Calculated properties

We ran PBEsol+D3(BJ) on BiMgKI6 in P312 and found that its calculated VBM–CBM gap is 2.80 eV.